Computed values

LDA gives PtIn2 (space group Fm-3m) a DOS within ~0.2 eV of E_F of 0.408 states/eV per atom and an avg. Fermi velocity v_F of 10.70 10⁵ m/s.
PBE predicts that B2 GaCo has a DOS within ~0.2 eV of E_F of 0.630 states/eV per atom and an avg. Fermi velocity v_F of 2.654 10⁵ m/s.
optB86b-vdW predicts that Sr2BiNbO6 (space group P4/mmm) has a DOS within ~0.2 eV of E_F of 0.136 states/eV per atom.
PBEsol gives AgCu3Co2Bi2 (space group R3m) (on the lattice of AgCu3Co2Sn2) a DOS within ~0.2 eV of E_F of 0.756 states/eV per atom, a spin polarization near the Fermi level of -27.68 % and a highest spin moment of any atom of 0.689 μB.
r2SCAN gives Au (space group Im-3m) a DOS within ~0.2 eV of E_F of 0.273 states/eV per atom and an avg. Fermi velocity v_F of 14.65 10⁵ m/s.
r2SCAN predicts that VZn2Al (space group P4/mmm) has a DOS within ~0.2 eV of E_F of 0.307 states/eV per atom and an avg. Fermi velocity v_F of 4.841 10⁵ m/s.
PBEsol gives MnCo2 (space group P-3m1) a DOS within ~0.2 eV of E_F of 1.550 states/eV per atom and an avg. Fermi velocity v_F of 2.838 10⁵ m/s.
LDA gives Pb5C4Ge (space group R3m) a DOS within ~0.2 eV of E_F of 0.185 states/eV per atom.